Simulation summary

r²SCAN molecular dynamics predicts that the recoil ejection of Br from the surface of Br-modified Mo(110) (1.2 Br nm⁻² added to the bare surface) (kick along the outward normal to the Br atom, which has 3 Br-Mo bonds to the surface and is outermost, 0.84 nm² cell at 0 K, one trajectory after a recoil of 4.379 eV) has a normal kinetic energy of the Br atom at 16.61 fs of 3.75 eV, a normal kinetic energy of the Br atom at 35.69 fs of 2.76 eV, a normal kinetic energy of the Br atom at 54.23 fs of 2.02 eV, a normal kinetic energy of the Br atom at 80.84 fs of 1.35 eV, a normal kinetic energy of the Br atom at 113.35 fs of 0.93 eV and a normal kinetic energy of the Br atom at 149.35 fs of 0.71 eV.